Calculated properties

Cu3P2O8 in R3, P-site Sn (site 1 of 2), 1 in every 4 substituted | DFT-r2SCAN (remark: not the ground state) | maximum atom-resolved spin moment: 0.664 Bohr magnetons
2H delafossite AlCuO2, O-site P, 1 in every 16 substituted | DFT-r2SCAN | computed largest spacing between adjacent energy levels near the Fermi level: 1.424 eV | computed energy gap between occupied and unoccupied states: 0.000 eV
Zn3AuPd2 in P4/mmm, Pd-site Ag, Ag doping level: 12.5% | AM05 | mean density of states in a window of roughly ±0.4 eV centred on E_F: 0.320 states/eV per atom
Rb2SnBr2Cl4 in I4/mmm | rev-vdW-DF2 (remark: doubtful) | directional harmonic mean hole mass ⟨1/m_h*⟩⁻¹: 1.230 mₑ
VSe2H, neutral vacancy on the Se sublattice in a sheet, supercell of 48 atoms | DFT-r2SCAN | electron affinity (EA): 4.84 eV
Y2LiNaF8 in Cmcm, neutral Li self-interstitial, supercell of 24 atoms | DFT-HSE06 | maximum displacement of a host atom from its unrelaxed position: 0.944 Å
thortveitite-type Ca2As2O7 in C2/m, As-site Sn, 1 in every 6 substituted | DFT-HSE06 | computed largest spacing between adjacent energy levels near the Fermi level: 2.913 eV | computed energy gap between occupied and unoccupied states: 2.234 eV | net spin magnetisation per cell: 1 Bohr magnetons | maximum atom-resolved spin moment: 0.825 Bohr magnetons
IrGeP in Pmn2_1, neutral Ge-on-Ir antisite defect, supercell size: 24 atoms, reference: pure elements | r2SCAN+SOC (remark: doubtful: it includes the strain energy of another functional's geometry) | ΔE_f: 3.89 eV
SnLi2I4 in P-1, neutral vacancy on the I sublattice (5-fold site), supercell size: 35 atoms, reference: pure elements | DFT-HSE06 (remark: doubtful: it includes the strain energy of another functional's geometry) | ΔE_f: 2.08 eV
pyrochlore-type In2Si2O7 | SCAN+rVV10 | computed largest spacing between adjacent energy levels near the Fermi level: 2.640 eV | computed energy gap between occupied and unoccupied states: 2.640 eV
AlFeMnW in F-43m, (1 1 0)-oriented surface, 10.3 Å thick | MACE-MPA-0 (machine-learned potential) | surface energy: 2.30 J m⁻²
AlAgZr in Cmcm, (1 1 0)-oriented surface, 9.1 Å thick | WC | mean density of states in a window of roughly ±0.2 eV centred on E_F: 0.799 states/eV per atom